rutile stannic oxide (#136), Tc replacing Sn, q = +1, S = 1, near-C2h point group / PBEsol on HSE06 geometries / total oxygen spin population: 0.47 electrons / total tin spin population: 0.08 electrons / total technetium spin population: 1.45 electrons